Simulation summary

Compound; Symmetry; System; Method; Remark; Result
HfSn₃O₈; Pm; ε_[100] = -1.6%, uniaxial; DFT-PBE; -; "maximum first-shell O–neighbour separation r_max 2.159 angstrom; mean ε_trans 0.040 %"
Hf₃N₂O₃; Cmcm; -; DFT-PBEsol; -; maximum first-shell O–neighbour separation r_max 2.297 angstrom
AlGa3O6; Cm; -1% biaxial strain in the (010) plane; DFT-PBEsol; -; "maximum first-shell O–neighbour separation r_max 2.063 angstrom; out-of-plane strain normal to (010) 0.585 %"
titanium orthosilicate; P2/c; under 8 GPa; DFT-PBEsol; -; "maximum first-shell O–neighbour separation r_max 1.922 angstrom; ΔV/V -3.717 %"
silicon dioxide; C2/c; ε_[001] = +1.5%, uniaxial; DFT-PBE; -; maximum first-shell O–neighbour separation r_max 1.627 angstrom
NbWV₂O₈; P2/m; ε_[100] = +1.5%, uniaxial; DFT-PBE; -; "maximum first-shell O–neighbour separation r_max 2.032 angstrom; mean ε_trans -0.584 %"
ordered Mg₀.₇₅Zn₀.₂₅O; Pmm2; +0.75% equibiaxial strain in (010); DFT-PBEsol; -; "maximum first-shell O–neighbour separation r_max 2.104 angstrom; out-of-plane strain normal to (010) -0.546 %"
H₄MnO₂Br₂; C2/m; ε_[010] = +3%, uniaxial; DFT-r2SCAN; not the ground state; "maximum first-shell O–neighbour separation r_max 0.976 angstrom; mean ε_trans -0.823 %"
IrMoO4; Cmmm; at 5 GPa; DFT-PBE; not the ground state; "maximum first-shell O–neighbour separation r_max 2.019 angstrom; ΔV/V -1.904 %"
BaCaTi₂O₆; Pmm2; ε_[010] = +1.5%, uniaxial; DFT-r2SCAN; -; "maximum first-shell O–neighbour separation r_max 2.047 angstrom; mean ε_trans -0.581 %"
MnTiO₂Br₂; Pmm2; -; rev-vdW-DF2; -; maximum first-shell O–neighbour separation r_max 2.104 angstrom
Mg₂CdZn₅O₈; Cm; -1% equibiaxial strain in (001); DFT-r2SCAN; -; "maximum first-shell O–neighbour separation r_max 2.207 angstrom; out-of-plane strain normal to (001) 1.149 %"
Li₄ZrS₃O; Cmc2₁; ε_[100] = +0.8%, uniaxial; DFT-PBE; -; "maximum first-shell O–neighbour separation r_max 2.129 angstrom; mean ε_trans -0.201 %"
CoZnO₂; Cm; -3% equibiaxial strain in (001); DFT-PBEsol; -; "maximum first-shell O–neighbour separation r_max 1.976 angstrom; out-of-plane strain normal to (001) 4.609 %"
W₂MoO₉; Cmmm; ε_[001] = +1.5%, uniaxial; DFT-PBE; -; "maximum first-shell O–neighbour separation r_max 1.943 angstrom; mean ε_trans -0.101 %"
SrHfTa₂O₈; Cm; -0.75% equibiaxial strain in (001); DFT-PBEsol; -; "maximum first-shell O–neighbour separation r_max 2.098 angstrom; out-of-plane strain normal to (001) 0.006 %"